LaSe8Zr4 in No. 166, Br replacing Se (Br_Se) (3-fold site), 1 of 16 replaced by BEEF-vdW -> DOS near E_F (about ±0.4 eV) 0.516 states/eV per atom
In2IrRh in No. 123, neutral In on the Rh site (In_Rh), 32-site supercell, all Δμ = 0 relative to the elemental phases by DFT (PBEsol) -> formation energy E_f 2.4 eV
CoGeNiZn in No. 216, (110)-oriented surface, 6.0 Å thick film by HSE12s -> work function 4.8 eV
CoNi5Rh4 in No. 12 by DFT (PBEsol) -> magnetization M 0.6 μ_B/atom
As2BaFeMn in No. 119, (100)-oriented surface, 7.9 Å thick film by r2SCAN+rVV10 (remark: doubtful) -> magnetization M 1.4 μ_B/atom
F6ReZn in No. 148, (11-20)-oriented surface, 7.8 Å thick film by HISS -> computed band gap 4.2 eV
HfPd9Zn2 in No. 123 by DFT (PBEsol) -> DOS near E_F (about ±0.4 eV) 0.799 states/eV per atom
Ba2La2O12W2Zn in No. 148, neutral W self-interstitial (W_i), 38-atom supercell by AM05 (remark: doubtful: the moment doesn't fit the electron count, so bands are partly filled on this k-mesh) -> total magnetic moment per cell 1.838 Bohr magnetons, max. atomic spin moment m_s 1.333 Bohr magnetons
Cl6In2NaSc in No. 146, neutral Sc on the In site (Sc_In) (site 1 of 2), 30-atom supercell by r2SCAN+rVV10 (remark: doubtful: the cells may be in different spin or electronic states, so their differences needn't come from the stated change) -> total magnetic moment per cell 2 Bohr magnetons, max. atomic spin moment m_s 0.575 Bohr magnetons
CoGaZr2 in No. 11, Mo replacing Zr (Mo_Zr) (16-fold site), 1 of 16 replaced by hybrid DFT (HSE06) (remark: doubtful: it includes the strain energy of another functional's geometry) -> substitution energy 1.4 eV
CHf3N6Zr4 in No. 1, neutral Zr-site vacancy (V_Zr) (site 1 of 4), 28-site supercell, all Δμ = 0 relative to the elemental phases by DFT (PBEsol) -> formation energy E_f 3.8 eV
BiGaSe3 in No. 2, neutral Ga-site vacancy (V_Ga), 30-site supercell, all Δμ = 0 relative to the elemental phases by SevenNet-0+D3(BJ) (machine-learned potential) -> formation energy E_f 2.3 eV